crystal & symmetry & theory & result \\
\hline
Ba$_{3}$In$_{2}$O$_{5}$Cl$_{2}$ & I4/mmm & r²SCAN & electron density-of-states effective mass 0.36 mₑ; CB effective density of states at 300 K 5.5e+18 cm⁻³; CB1–CB2 separation 0.97 eV; valence-band hole effective mass 0.85 mₑ; valence-band density-of-states effective mass 2.4 mₑ; effective valence band density of states (300 K) 9.2e+19 cm⁻³ \\
CaTiN$_{2}$ & Pmmn & r²SCAN & electron density-of-states effective mass 1.2 mₑ; CB effective density of states at 300 K 3.1e+19 cm⁻³; CB1–CB2 separation 1.72 eV; valence-band hole effective mass 0.65 mₑ; valence-band density-of-states effective mass 0.68 mₑ; effective valence band density of states (300 K) 1.4e+19 cm⁻³ \\
Zr2TiO6 & P42/mnm & r²SCAN & electron density-of-states effective mass 8.9 mₑ; CB effective density of states at 300 K 6.7e+20 cm⁻³; CB1–CB2 separation 0.00 eV; valence-band hole effective mass 2.0 mₑ; valence-band density-of-states effective mass 2.0 mₑ; effective valence band density of states (300 K) 7.3e+19 cm⁻³ \\
LiBaSF & P4/nmm & r²SCAN & electron density-of-states effective mass 0.79 mₑ; CB effective density of states at 300 K 1.8e+19 cm⁻³; CB1–CB2 separation 0.02 eV; valence-band hole effective mass 1.7 mₑ; valence-band density-of-states effective mass 5.3 mₑ; effective valence band density of states (300 K) 3.1e+20 cm⁻³ \\
TlBa$_{2}$LaSe$_{4}$ & P2/m & r²SCAN+rVV10 & electron density-of-states effective mass 0.79 mₑ; CB effective density of states at 300 K 1.8e+19 cm⁻³; CB1–CB2 separation 1.28 eV; valence-band hole effective mass 0.47 mₑ; valence-band density-of-states effective mass 0.49 mₑ; effective valence band density of states (300 K) 8.7e+18 cm⁻³ \\
C$_{12}$H$_{10}$CoN$_{2}$O$_{6}$ & C2/c & r²SCAN+rVV10 & electron density-of-states effective mass 8.4 mₑ; CB effective density of states at 300 K 6.1e+20 cm⁻³; energy difference from the first conduction band to the next with the same spin 0.00 eV; valence-band density-of-states effective mass 15 mₑ; effective valence band density of states (300 K) 1.4e+21 cm⁻³; splitting between the top valence band and the next same-spin band 0.00 eV \\
C$_{38}$H$_{22}$Br$_{2}$N$_{2}$O$_{6}$Zn & P$\bar{1}$ & r²SCAN+rVV10 & electron density-of-states effective mass 5.9 mₑ; CB effective density of states at 300 K 3.6e+20 cm⁻³; CB1–CB2 separation 0.00 eV; valence-band hole effective mass 24 mₑ; valence-band density-of-states effective mass 11 mₑ; effective valence band density of states (300 K) 9.6e+20 cm⁻³ \\
K$_{3}$ScNb$_{2}$O$_{8}$ & P$\bar{3}$m1 & r²SCAN & electron density-of-states effective mass 2.0 mₑ; CB effective density of states at 300 K 6.9e+19 cm⁻³; CB1–CB2 separation 0.00 eV; valence-band hole effective mass 3.3 mₑ; valence-band density-of-states effective mass 8.0 mₑ; effective valence band density of states (300 K) 5.6e+20 cm⁻³ \\
NiP$_{2}$O$_{7}$ & R$\bar{3}$ & r²SCAN+U & electron density-of-states effective mass 8.4 mₑ; CB effective density of states at 300 K 6.1e+20 cm⁻³; CB1–CB2 separation 0.00 eV; valence-band hole effective mass 3.9 mₑ; valence-band density-of-states effective mass 12 mₑ; effective valence band density of states (300 K) 1.1e+21 cm⁻³ \\
RbFeBr$_{4}$ & P2$_{1}$/m & r²SCAN+U+rVV10 & electron density-of-states effective mass 28 mₑ; CB effective density of states at 300 K 3.7e+21 cm⁻³; energy difference from the first conduction band to the next with the same spin 0.00 eV; valence-band hole effective mass 2.9 mₑ; valence-band density-of-states effective mass 3.0 mₑ; effective valence band density of states (300 K) 1.3e+20 cm⁻³ \\
FrGaSe$_{2}$ & C2/c & r²SCAN+rVV10 & electron density-of-states effective mass 1.8 mₑ; CB effective density of states at 300 K 5.8e+19 cm⁻³; CB1–CB2 separation 0.29 eV; valence-band hole effective mass 2.2 mₑ; valence-band density-of-states effective mass 3.6 mₑ; effective valence band density of states (300 K) 1.7e+20 cm⁻³ \\
LiTiV$_{2}$O$_{6}$ & P1 & r²SCAN+U & electron density-of-states effective mass 5.5 mₑ; CB effective density of states at 300 K 3.2e+20 cm⁻³; energy difference from the first conduction band to the next with the same spin 0.08 eV; energy offset to the CBM of the other spin channel 0.69 eV; valence-band hole effective mass 6.0 mₑ; valence-band density-of-states effective mass 7.1 mₑ \\